Within DD-RSH-CAM, a $\mathrm{Sb_{Pb}}$ center in O$_6$Pb$_2$TiZr [R3m, No. 160] (substitutional site 3a, coordination number 9 with O ligands, mean bond length at the site 2.77 Å) (remark: this method missed its lab check on levels) is found to have a zero-phonon line for hole capture in charge state 0 of 3.30 eV, a Franck-Condon shift d$_{FC}$ for capture of a hole by a center of charge 0 of 1.23 eV, an average vibrational quantum for hole capture by a center of charge 0 of 72 meV, a classical barrier for nonradiative hole capture in charge state 0 of 0.88 eV, a PL peak position for radiative hole capture by the 0 charge state of 2.08 eV and a 300 K emission peak width (FWHM) for capture of a VBM hole by the 0 charge state of 0.75 eV.